Simulation summary

compound & symmetry & method & remark & result \\
\hline
Ti6CuP2 & P-62m & r2SCAN meta-GGA & - & imaginary part of the interband dielectric function at 3 eV 14; imaginary part of the interband dielectric function at 5 eV 7.3 \\
La3Ir2 & P-3m1 & r2SCAN meta-GGA & - & lanthanum 5d density of states at the Fermi energy per eV per lanthanum atom 0.67; lanthanum 4f density of states at the Fermi energy per eV per lanthanum atom 0.063; iridium 5d density of states at the Fermi energy per eV per iridium atom 0.22 \\
Br$_2$Pu & P$\bar{3}$m1, No. 164 & r2SCAN+rVV10 & - & g(E$_F$) 0.41 per eV per atom \\
C8H10N4Se2 & C2/c & r2SCAN+rVV10 & - & NN C–H separation 1.08 Å; NN C–N separation 1.33 Å; NN C–Se separation 1.88 Å \\
Gd$_3$La$_{13}$O$_{24}$ & P1, No. 1 & r2SCAN meta-GGA & - & dE_g/dP 9.4 meV/GPa; computed V(dE_g/dV) -1.15 eV; computed hydrostatic deformation potential of the lowest direct gap (dE/d ln V) -1.56 eV; slope of ln(magnetic moment) vs. ln(volume) 0.02; B 123 GPa \\
Al$_3$HfNiRu$_2$Zr$_2$ & Amm2, No. 38 & r2SCAN meta-GGA & - & optical absorption per unit volume of a small spherical particle in water between 400 and 700 nm 12 μm²/μm³; optical absorption per unit volume of a small spherical particle in water between 700 and 1350 nm 4.1 μm²/μm³ \\
Ag$_7$AlZn$_4$ & C2/m, No. 12 & r2SCAN meta-GGA & - & optical absorption per unit volume of a small spherical particle in water between 400 and 700 nm 20 μm²/μm³; optical absorption per unit volume of a small spherical particle in water between 700 and 1350 nm 1.6 μm²/μm³ \\
ZrCu2 & I4/mmm & r2SCAN meta-GGA & - & mean Zr Bader volume 14.7 Å^3; mean Cu Bader volume 15.5 Å^3 \\
Ru$_2$Ta$_2$Zr & Cmcm, No. 63 & r2SCAN meta-GGA & - & NN Ta–Ru separation 2.68 Å; NN Zr–Ru separation 2.78 Å; minimum Ta–Ta interatomic distance 2.79 Å \\
S$_8$Sc$_6$Zr & Fm$\bar{3}$m, No. 225 & r2SCAN meta-GGA & - & Bader partial charge averaged over Sc sites 1.69 e; Bader partial charge averaged over Zr sites 1.83 e; Bader partial charge averaged over S sites -1.49 e \\
Br$_2$Ca$_4$Te$_3$ & C2/m, No. 12 & r2SCAN+rVV10 & - & mean Ca Bader volume 14.6 Å^3; mean Te Bader volume 52.3 Å^3; mean Br Bader volume 40.7 Å^3 \\
ScNbSi & I4/mmm & r2SCAN meta-GGA & elastically unstable & C11 142 GPa; C12 153 GPa; C13 63.7 GPa; C33 244 GPa; C44 71.3 GPa; C66 105 GPa \\
TlPuV2O8 & C2/m & r2SCAN+U & - & depth of the other spin channel's band edge below the valence band maximum 0.33 eV; opposite-spin conduction band edge above the CBM 0.60 eV \\
Cu3TaS4 & Pmn21 & r2SCAN meta-GGA & - & effective mass of electrons 1.90 m₀ \\
Ba8Te4Se3S & R-3m & r2SCAN+rVV10 shifted to the HSE06 gap & - & computed absorption onset relative to the band gap 0.33 eV; absorption threshold for vertical transitions at α = 10 μm⁻¹ 2.97 eV; direct-transition absorption coefficient α(589 nm) 0.00 per μm; ideal solar cell efficiency η (thickness L = 0.5 μm, direct absorption) 7.6 % \\
C$_{20}$H$_8$F$_{12}$N$_2$O$_8$Ru$_2$ & P$\bar{1}$, No. 2 & r2SCAN+rVV10 shifted to the HSE06 gap & - & static refractive index n(0) 1.83; electronic contribution to the dielectric constant 3.36; index of refraction n for 589 nm light 2.02; birefringence Δn at long wavelengths 0.462; refractive-index anisotropy at 589 nm 0.806; absorption threshold for vertical transitions at α = 1 μm⁻¹ 2.34 eV \\
C$_{10}$Cl$_6$S$_2$ & Pc, No. 7 & r2SCAN+rVV10 & - & minimum C–C interatomic distance 1.38 Å; NN C–Cl separation 1.71 Å; NN C–S separation 1.74 Å \\
Ca$_2$O$_9$Si$_3$Sr & P$\bar{1}$, No. 2 & r2SCAN meta-GGA & - & occupation n_3p per Si atom 0.9; barycentre of the filled part of the Si 3p band referenced to the valence band edge E$_v$ -4.14 eV; occupation n_2p per O atom 5.2; barycentre of the filled part of the O 2p band referenced to the valence band edge E$_v$ -2.34 eV \\
HfInNY$_2$ & P4/mmm, No. 123 & r2SCAN meta-GGA & - & volume per atom 20.8 Å³/atom \\
CHf$_3$Ni & Cmcm, No. 63 & r2SCAN meta-GGA & - & occupation n_5d per Hf atom 3.0; band center ε_5d − E$_F$ of occupied Hf states -2.20 eV; occupation n_3d per Ni atom 8.8; band center ε_3d − E$_F$ of occupied Ni states -2.29 eV; occupation n_2p per C atom 3.4; band center ε_2p − E$_F$ of occupied C states -3.14 eV \\
antiperovskite AlCLa$_3$ & - & r2SCAN meta-GGA & - & formation enthalpy -0.28 eV/atom \\
Bi$_2$PdPt & P$\bar{3}$m1, No. 164 & r2SCAN meta-GGA & - & shear modulus 28.1 GPa; tensile modulus 77.6 GPa; ν 0.38; ρ 13.1 g/cc; B 107 GPa; universal anisotropy 0.27 \\
YbNiSi2 & Cmcm & r2SCAN meta-GGA & - & occupation n_3p per Si atom 2.9; band center ε_3p − E$_F$ of occupied Si states -3.67 eV \\
CaN$_4$Nb$_2$Ni & Cmcm, No. 63 & r2SCAN meta-GGA & - & NN Ni–N separation 1.91 Å; NN Nb–N separation 2.06 Å; NN Ca–N separation 2.34 Å \\